DFT results

- rhombohedral Y5Hf3N8 (space group R-3m), partner: ZnO(10-10): a learned potential, on a structure that it relaxed and DFT didn't work of adhesion at the interface with ZnO(10−10) by machine-learned force field (MLFF-optimised geometry, not DFT-optimised) 1.41 J/m2, wetting ratio with the (10−10) surface of ZnO predicted by a machine-learning force field on a geometry optimised by that force field and not by DFT 0.45